When the gas-phase formation of CuH and Al(CH3)2Cl from CuCl and AlH(CH3)2 via ligand exchange is calculated with ωB97X-D3(BJ), the entropy of reaction at 298 K and 1 bar is -9.0 J/(mol K) and the change in zero-point energy on reaction is -3.0 kJ/mol. When the gas-phase oxidative addition RhCp(CO) + SiH2Cl2 → Rh(SiH2Cl)CpCl(CO) is calculated with ωB97X-D3(BJ), the entropy of reaction at 298 K and 1 bar is -179.5 J/(mol K) and the change in zero-point energy on reaction is 8.5 kJ/mol.